First-principles data

Formula  System  Method  Remark  Result
Pd substituting for one Ru atom in the first layer of the Ru(10-11) surface  -  rev-vdW-DF2  this method missed its lab check on pure metals  substitution energy of Pd for Ru relative to bulk Pd and bulk Ru -0.51 eV; segregation energy relative to the equivalent site 4.4 Å below the surface (negative if this site is favored) -1.02 eV
substitutional Nb on the Si site 4.5 Å below the Mo/Si-terminated (110) surface of tetragonal MoSi2  -  rev-vdW-DF2  this method missed its lab check on pure metals  substitution energy of Nb for Si relative to bulk Nb and bulk Si 2.24 eV
Nb on one Ti site 0.2 Å below the TiN(100) surface  -  BEEF-vdW on rescaled rev-vdW-DF2 geometries  the same calculation in rev-vdW-DF2 missed its lab check on pure metals  substitution energy of Nb for Ti relative to bulk Nb and bulk Ti 1.30 eV
Pd at an W site in a-Ni55W45  mean over sites  PBEsol on r²SCAN geometries  not checked against measurements; a learned potential made the glass; only 1 site gave a value  ΔE_sub, reference: bulk Pd, bulk W 0.22 eV